Within DFT (LDA), monoclinic LiPb2O2Cl in Cm is found to have a density ρ of 6.86 g/cm3. tetragonal AgCuI2 in P-42m was studied in r2SCAN+rVV10, where its density ρ equals 6.22 g/cm3, its E_hull (compound itself excluded from the hull) equals 29 meV/atom and its E_coh equals 2.75 eV/atom. Within r2SCAN+U, SrNi4O8 in R-3m is found to have a density ρ of 4.50 g/cm3. tetragonal Na2MnCl4 in P42/mmc was studied in r2SCAN+U, where its density ρ equals 2.40 g/cm3 and its E_hull (compound itself excluded from the hull) equals 25 meV/atom. As measured, Na2MnCl4 (Sr2PbO4 type, Pbam) has a density of 2.54 g/cm³ (single crystal, X-ray density). monoclinic Ti2Pt2BeSi in P21/m was studied in r2SCAN+rVV10, where its density ρ equals 10.37 g/cm3, its E_hull (compound itself excluded from the hull) equals 10 meV/atom, its E_coh equals 6.06 eV/atom and its N(EF) equals 0.54 per eV per atom. Within DFT-r2SCAN, hexagonal Na4AgF3 in P63/mmc is found to have a density ρ of 3.67 g/cm3, an E_coh of 3.39 eV/atom and a N(EF) of 0.083 per eV per atom. Within r2SCAN+U, monoclinic Li2Fe4O7 in P21 is found to have a density ρ of 3.59 g/cm3 and an E_hull (compound itself excluded from the hull) of 86 meV/atom. anti-Ruddlesden–Popper Ca4As2O in I4/mmm was studied in r2SCAN+rVV10, where its density ρ equals 3.46 g/cm3, its E_hull (compound itself excluded from the hull) equals -54 meV/atom and its E_coh equals 4.53 eV/atom. Within r2SCAN+D4, triclinic P2Br3Cl4 in P-1 is found to have a density ρ of 2.58 g/cm3 and an E_hull (compound itself excluded from the hull) of 42 meV/atom. Within DFT-PBE, tetragonal Hf2Pt2InSb in I-42d is found to have a density ρ of 12.51 g/cm3, an E_hull (compound itself excluded from the hull) of -99 meV/atom and an E_coh of 5.70 eV/atom. Within r2SCAN+rVV10, rhombohedral AcCuO2 in R-3m is found to have a density ρ of 6.84 g/cm3 and an E_coh of 5.88 eV/atom. tetragonal SrMg2Si2 in I4/mmm was studied in DFT-r2SCAN, where its density ρ equals 2.83 g/cm3, its E_hull (compound itself excluded from the hull) equals -5 meV/atom, its E_coh equals 3.29 eV/atom and its N(EF) equals 0.22 per eV per atom. tetragonal Li2MnH4 in I4/mmm was studied in DFT-r2SCAN, where its density ρ equals 1.89 g/cm3 and its E_coh equals 2.48 eV/atom. Within DFT-r2SCAN, cubic ordered Cs0.5Li0.5Pb in Fd-3m is found to have a density ρ of 5.80 g/cm3, an E_hull (compound itself excluded from the hull) of 27 meV/atom and an E_coh of 2.33 eV/atom. Sr2Co2O5 in Cmcm was studied in r2SCAN+U, where its density ρ equals 5.29 g/cm3 and its E_hull (compound itself excluded from the hull) equals 34 meV/atom. Within r2SCAN+D4, rhombohedral La3SbO3F3 in R-3m is found to have a density ρ of 5.90 g/cm3 and an E_hull (compound itself excluded from the hull) of 39 meV/atom. cubic FeO in Fm-3m was studied in DFT-r2SCAN, where its density ρ equals 6.16 g/cm3, its E_coh equals 4.97 eV/atom and its N(EF) equals 0.583 per eV per atom. Measurements on it find a density of 5700 kg/m³ (cubic, 298 K) and a cohesive energy of 933 kJ/mol (internal energy at 298 K, from thermochemical data). Within DFT-r2SCAN, tetragonal TbAu2Si2 in I4/mmm is found to have a density ρ of 11.02 g/cm3, an E_hull (compound itself excluded from the hull) of 2 meV/atom and a N(EF) of 0.23 per eV per atom. Within DFT-r2SCAN, rhombohedral ordered TlHg0.5Zn0.5F3 in R-3 is found to have a density ρ of 8.22 g/cm3, an E_hull (compound itself excluded from the hull) of 7 meV/atom and an E_coh of 3.18 eV/atom. Within r2SCAN+rVV10, CsNbCl6 in R-3m is found to have a density ρ of 3.11 g/cm3, an E_hull (compound itself excluded from the hull) of 18 meV/atom and an E_coh of 3.77 eV/atom. monoclinic CrP4 in C2/c was studied in DFT-PBE, where its density ρ equals 3.89 g/cm3, its E_coh equals 3.92 eV/atom and its N(EF) equals 0.16 per eV per atom. Within r2SCAN+rVV10, monoclinic Ti3Br8 in C2 is found to have a density ρ of 4.44 g/cm3, an E_hull (compound itself excluded from the hull) of -20 meV/atom and an E_coh of 3.86 eV/atom. Within DFT-r2SCAN, tetragonal TlInF4 in P4/mmm is found to have a density ρ of 5.77 g/cm3, an E_hull (compound itself excluded from the hull) of 78 meV/atom and an E_coh of 3.81 eV/atom. Within r2SCAN+rVV10, monoclinic ordered ZrI1.5Cl0.5 in P21/m is found to have a density ρ of 5.55 g/cm3, an E_hull (compound itself excluded from the hull) of 52 meV/atom and an E_coh of 4.18 eV/atom.